Simulation summary

PdSbF6 (space group Fm-3m) by WC → heat of formation -1.7 eV/atom
WIr3 (space group Pm-3m) by r2SCAN+rVV10 → density of states N(E) averaged over approximately E$_{F}$ ± 0.2 eV 0.661 states/eV per atom, mean magnitude of the group velocity on the Fermi surface 4.719 10⁵ m/s
cubic chromium tin sulfide Cr$_{4}$SnS$_{8}$(0 0 1) (space group F$\bar{4}$3m), 10.0 Å thin film by DFT (LDA) → electron work function 5.3 eV
Sc2SbS (space group R3m), (11-20) surface, 9.3 Å film by DFT-r2SCAN → density of states N(E) averaged over approximately E$_{F}$ ± 0.2 eV 0.324 states/eV per atom
cubic intermetallic NbIrCu$_{4}$ (space group F$\bar{4}$3m), Ru dopant on a Cu site, sublattice concentration 1/16 by DFT-r2SCAN → a 6.750 angstrom, mean dopant-site bond length (CN = 6) 2.441 angstrom, change in average atomic volume 1.445 %
Co2Ag3Al3 (space group Cm), (010) surface, 7.2 Å film by DFT-PBEsol → avg. NN distance r$_{NN}$ 2.479 angstrom, vertical distance between the film's topmost and bottommost nuclei 6.212 angstrom, closest atom–atom distance 2.287 angstrom
orthorhombic vanadium molybdenum tantalum sulfide VMo$_{2}$TaS$_{8}$ (space group Pmm2), Bi dopant on a Mo site (site 2 of 2), sublattice concentration 1/4 by DFT-r2SCAN (remark: doubtful: it includes the strain energy of another functional's geometry) → substitution energy 5.3 eV
hexagonal Zr$_{4}$C$_{2}$SbS (space group P$\bar{6}$m2), Sc dopant on a Zr site (site 1 of 2), sublattice concentration 1/16 by MS-B86bl (remark: doubtful: it includes the strain energy of another functional's geometry) → substitution energy 0.0 eV
tetragonal ordered Sc$_{0.5}$Al$_{0.5}$N (space group P$\bar{4}$m2) by AM05 (remark: doubtful: it includes the strain energy of another functional's geometry) → ΔH$_{mix}$ relative to AlN (F$\bar{4}$3m) and ScN (F$\bar{4}$3m) 100.9 meV/atom
monoclinic indium gallium aluminum phosphide InGa$_{3}$Al$_{2}$P$_{6}$(1 0 0) (space group C2), 5.9 Å thin film by N12-SX → computed bandgap 1.2 eV
In2VO5 (space group Cmcm), (001) surface, 10.3 Å film by r2SCAN+D3(BJ)-ATM → computed bandgap 0.7 eV
tetragonal gadolinium iron boride GdFe$_{2}$B$_{2}$(1 0 1) (space group I4/mmm), 13.4 Å thin film by HSEsol → density of states N(E) averaged over approximately E$_{F}$ ± 0.2 eV 0.303 states/eV per atom, spin polarisation of the electronic states near the Fermi level 15.23 %, max. atomic spin moment m$_{s}$ 7.046 μ_B
rhombohedral InAl$_{2}$B$_{2}$As$_{5}$ (space group R3m), Ge dopant on an As site (site 3 of 5), sublattice concentration 1/15 by r2SCAN+D3(BJ) → computed HOMO-LUMO gap 0.000 eV
tetragonal intermetallic SrMg$_{2}$In$_{9}$ (space group P4/mmm), neutral C interstitial, 24-atom simulation cell, with respect to the elemental phases by optB88-vdW (remark: doubtful: it includes the strain energy of another functional's geometry) → ΔE$_{f}$ 2.2 eV
monoclinic lithium iridium oxide Li$_{5}$IrO$_{4}$ (space group C2/m) by DFT-PBEsol → density of states N(E) averaged over approximately E$_{F}$ ± 0.4 eV 0.353 states/eV per atom, spin polarisation of the electronic states near the Fermi level -74.16 %, max. atomic spin moment m$_{s}$ 1.264 μ_B
Hf5Se4 (space group I4/m) by PET-MAD-S 1.6 (machine-learned potential) → modulus of rigidity (Hill average) 45.23 GPa, isotropic Young's modulus in the Voigt–Reuss–Hill (VRH) scheme 115.2 GPa, elastic stiffness constant C$_{11}$ 118.2 GPa, elastic stiffness constant C$_{12}$ 73.58 GPa, elastic stiffness constant C$_{13}$ 53.67 GPa, elastic stiffness constant C$_{33}$ 168.1 GPa
TaSn2S2Se4 (space group C2/m) by rev-vdW-DF2 → V/N 24 Å3/atom
tetragonal hafnium telluride Hf$_{5}$Te$_{4}$(1 0 1) (space group I4/m), 7.0 Å thin film by DFT-r2SCAN → γ$_{surf}$ 1.1 J/m²
tetragonal intermetallic BaCa$_{2}$LaNi (space group P4/mmm), neutral La antisite on the Ba site, 30-atom simulation cell by DFT-HSE06 → density of states N(E) averaged over approximately E$_{F}$ ± 0.4 eV 0.722 states/eV per atom
cubic In$_{2}$Ge$_{2}$O$_{7}$, Li dopant on a Ge site, sublattice concentration 1/8 by DFT-r2SCAN → substitution energy 6.6 eV
orthorhombic intermetallic Y$_{4}$CoNi$_{2}$Ga (space group Pmm2) by DFT-PBEsol → heat of formation -0.4 eV/atom
HgInPSe (space group R3m) by DFT-HSE06 → a 4.238 angstrom, c 21.09 angstrom, crystallographic density D$_{x}$ 6.460 g cm⁻³, avg. NN distance r$_{NN}$ 2.541 angstrom, closest atom–atom distance 2.486 angstrom
Mo2SSe2Te (space group Cm), sheet, 1 layer by DFT (LDA) (remark: doubtful) → conduction band minimum below the vacuum level 3.8 eV
SrCuMnTe3 (space group P21/m), (010) surface, 4.1 Å film by DFT-r2SCAN → avg. NN distance r$_{NN}$ 2.698 angstrom, vertical distance between the film's topmost and bottommost nuclei 3.342 angstrom, closest atom–atom distance 2.419 angstrom
α-Ta2C (space group P-3m1), Cl substituting for C, 16.7% Cl by DFT-PBEsol → density of states N(E) averaged over approximately E$_{F}$ ± 0.4 eV 0.390 states/eV per atom
monoclinic Ga$_{3}$Al$_{2}$As$_{3}$Sb$_{2}$(0 1 0) (space group Cm), 6.2 Å thin film by DFT-HSE06 → VBM depth below vacuum 5.3 eV
monoclinic TiSn$_{3}$S$_{3}$Se$_{5}$ (space group Pm), free-standing 2D crystal, 2L by rVV10 (remark: doubtful) → conduction band minimum below the vacuum level 6.1 eV
tetragonal intermetallic Ta$_{2}$Al(1 0 1) (space group I4/mcm), 5.9 Å thin film by DFT-PBEsol → electron work function 4.3 eV
Au7AgIn2Sb2 (space group C2/m), Bi substituting for Sb, 1 in 4 by r2SCAN+SOC (remark: doubtful: it includes the strain energy of another functional's geometry) → substitution energy 0.2 eV
monoclinic SbTeI (space group C2/m), neutral Te antisite on the Sb site, 36-atom simulation cell by DFT (LDA) (remark: doubtful) → total magnetization of the cell 0.249 μ_B, max. atomic spin moment m$_{s}$ 0.048 μ_B
trigonal lanthanum indium nitride La$_{9}$In$_{3}$N$_{2}$ (space group P$\bar{3}$m1) by AM05 → density of states N(E) averaged over approximately E$_{F}$ ± 0.4 eV 0.897 states/eV per atom
half-Heusler TiFeTe, S dopant on a Te site, sublattice concentration 1/16 by DFT-r2SCAN → a 5.820 angstrom, mean dopant-site bond length (CN = 4) 2.398 angstrom, change in average atomic volume -1.229 %